Computed values

tetragonal Ag$_{2}$ZnGeTe$_{4}$ (I$\bar{4}$), temperature: 300, bands: hse06, doping: 19 by Boltzmann transport at a constant relaxation time (r2SCAN's bands fitted to HSE06's, with spin-orbit coupling) → Seebeck coefficient with 10¹⁹ electrons per cm³ at 300 K from the bands alone -224 μV/K, conductivity mass with 10¹⁹ electrons per cm³ at 300 K 0.30 mₑ, complexity factor with 10¹⁹ electrons per cm³ at 300 K 2.5, peak power factor with electrons at 300 K for 10 fs 5.7 μW/(cm K²), peak power factor with electrons at 300 K for 10 fs along the best axis 6.3 μW/(cm K²), ratio of the best axis's peak power factor with electrons at 300 K to the worst axis's at that doping 1.4